DFT results

| formula | symmetry | case | method | remark | result |
|---|---|---|---|---|---|
| InAl3P4 | #215 | interstitial Mo, alloy with an ordered atomic arrangement | r2SCAN | - | molybdenum Bader net charge at a total defect charge of +3 0.81 e; molybdenum Bader net charge at a total defect charge of +2 0.50 e; molybdenum Bader net charge at a total defect charge of +1 0.17 e; molybdenum Bader net charge at a total defect charge of 0 -0.10 e |
| Bi3SbTe6 | R-3m | interstitial Mo, an ordered alloy | r2SCAN+rVV10 | - | molybdenum Bader net charge at a total defect charge of +3 0.92 e |
| GaAl3P4 | P-43m | Mo on Ga's site, an ordered alloy | r2SCAN | this charge state isn't settled | molybdenum Bader net charge at a total defect charge of 0 1.01 e |